## Al3Sb2As (#63), uniaxially strained by -1.2% along [001]
mBEEF results
average DOS within approximately ±0.4 eV of the Fermi level: 0.292 states/eV per atom

## Ga2CoTi (#63)
r2SCAN results
ΔEf: -0.39 eV atom⁻¹